Computed values

Cu2ZrSeS2 (space group C2/m)
functional: HSE06 + SOC
undoped Seebeck coefficient (600 K): 96 μV/K
undoped Seebeck coefficient (900 K): 38 μV/K

rhombohedral InS (space group R3m)
functional: r2SCAN + SOC
undoped Seebeck coefficient (600 K): -418 μV/K

rhombohedral Ge<sub>3</sub>As<sub>2</sub>Te<sub>6</sub> (space group R3m)
functional: HSE06 + SOC
undoped Seebeck coefficient (300 K): 46 μV/K

orthorhombic Ga<sub>5</sub>As<sub>3</sub>S<sub>3</sub> (space group Pmm2)
functional: r2SCAN + SOC
undoped Seebeck coefficient (600 K): -247 μV/K

hexagonal YAl<sub>3</sub>C<sub>3</sub> (space group P6<sub>3</sub>/mmc)
functional: HSE06 + SOC
undoped Seebeck coefficient (300 K): -99 μV/K

hexagonal W<sub>7</sub>MoSe<sub>16</sub> (space group P-6m2)
functional: HSE06 + SOC
undoped Seebeck coefficient (a, 600 K): 148 μV/K
undoped Seebeck coefficient (a, 900 K): 63 μV/K
undoped Seebeck coefficient (c, 600 K): -567 μV/K

monoclinic BiTeSe<sub>3</sub> (space group P2<sub>1</sub>/m)
functional: HSE06 + SOC
undoped Seebeck coefficient (third, 300 K): -8 μV/K

trigonal MgCd<sub>7</sub>O<sub>8</sub> (space group P3m1)
functional: HSE06 + SOC
undoped Seebeck coefficient (a, 900 K): -640 μV/K
undoped Seebeck coefficient (c, 900 K): -712 μV/K

orthorhombic Ge<sub>5</sub>Te<sub>4</sub>S (space group Imm2)
functional: r2SCAN + SOC
remark: The undoped crystal's own electrons and holes change the coefficient by 10 μV/K or more up to 10¹⁹ per cm³ at 600 K and up to 10¹⁹ at 900 K, and the second set's often at heavier doping and lower temperature too. Those values hang on the gap, and on giving electrons and holes the same relaxation time. r2SCAN usually makes a gap too narrow
undoped Seebeck coefficient (b, 300 K): -207 μV/K
undoped Seebeck coefficient (b, 600 K): -12 μV/K
undoped Seebeck coefficient (b, 900 K): 68 μV/K

orthorhombic IrS<sub>2</sub> (space group Pnma)
functional: HSE06 + SOC
undoped Seebeck coefficient (c, 600 K): -331 μV/K
undoped Seebeck coefficient (c, 900 K): -235 μV/K

monoclinic Ba<sub>3</sub>AsN (space group C2/m)
functional: HSE06 + SOC
undoped Seebeck coefficient (best conducting, 900 K): 241 μV/K
undoped Seebeck coefficient (second, 900 K): -303 μV/K
undoped Seebeck coefficient (third, 900 K): -116 μV/K

MgHg4S5 (space group I-4m2)
functional: HSE06 + SOC
undoped Seebeck coefficient (600 K): -612 μV/K
undoped Seebeck coefficient (900 K): -405 μV/K